Computed values

Q: What does optB88-vdW//r2SCAN+rVV10 give for the reaction HfCl4 → HfCl3* + Cl* at a full inhibitor layer of HCOOH (bound by HCOOH + OH* → CHO2* + H2O; 6.7 per nm²) on amorphous HfO2 with 6.7 OH per nm² (1.19 nm² cell) (remark: not checked against measurements; one patch of a glass that a learned potential made; other bonds change too)?
A: The reaction energy (from the separated reactants to the adsorbed products) is 0.24 eV.

Q: What does optB88-vdW//r2SCAN+rVV10 give for the reaction Ru(tmm)(CO)3 → Ru(tmm)(CO)2* + CO (Ru(tmm)(CO)3 = tricarbonyl(trimethylenemethane)ruthenium) at a full inhibitor layer of (dimethylamino)dimethyl(octyl)silane (bound by SiMe2(nOct)(NMe2) + H* → SiC10H23* + C2H7N; 2.8 per nm²), less one molecule per cell, on amorphous SiO2 surface with an OH density of 4.1 nm⁻² (surface cell area 1.45 nm²) (remark: not checked against measurements; one patch of a glass that a learned potential made; the reference layer relaxed to a lower form; the slab has a lower form)?
A: The reaction energy (from the separated reactants to the adsorbed products) is 0.60 eV.

Q: What does optB88-vdW//r2SCAN+rVV10 give for the reaction MoO2Cl2 → MoO2Cl* + Cl* at a full inhibitor layer of 2,2,6,6-tetramethyl-3,5-heptanedione (enol) (bound by Hthd → C11H19O2* + ½ H2; 1.7 per nm²) on clean TiN(100) (surface cell area 1.78 nm²) (remark: not checked against measurements; its electronic state is in doubt)?
A: The reaction energy (from the separated reactants to the adsorbed products) is -3.77 eV.